| Crystal | Symmetry | Theory | Remark | Result |
|---|---|---|---|---|
| ZnSr₃ | P4/mmm, #123 | PBEsol | - | energy of formation -0.07 eV/atom |
| TaLuN₂ | P6₃/mmc, #194 | PBEsol | without LO-TO splitting | top optical phonon 667 cm-1 |
| NbTiSi | P4/nmm, #129 | PBEsol | - | density of states within about 0.2 eV of the Fermi level 0.590 states/eV per atom |
| PtPdSi4 | P4/mmm | OFR2 | - | volume 15.9 Å³/atom |
| SnWHf | I4/mmm, #139 | PET-MAD-S 1.6 (machine-learned potential) | - | shear modulus (Hill average) 29.02 GPa; Young's modulus (Hill average) 81.03 GPa; elastic constant C11 126.8 GPa; elastic constant C12 122.5 GPa; elastic constant C13 114.5 GPa; elastic constant C33 267.7 GPa |
| MgAl2Se4 | I-42m | r2SCAN+D4 | - | volume 24.8 Å³/atom |
| RuCo₃Mo₄W₂ | Amm2, #38 | SevenNet-l3i5 (machine-learned potential) | - | energy of formation 0.04 eV/atom |
| Ni₂Mo | Fd3̄m, #227 | r2SCAN-L | - | volume 12.1 Å³/atom |
| Ga₂Au₂La | I4/mmm, #139 | SOGGA | - | calculated band gap 0.00 eV |
| IBr3Cl4 | Pm | rVV10 | - | calculated band gap 1.48 eV |
| TiW₃ | Fm3̄m, #225 | HISS | doubtful | density of states within about 0.2 eV of the Fermi level 0.659 states/eV per atom |
| Sn₄PdPt | P4/mmm, #123 | r2SCAN | - | volume 22.8 Å³/atom |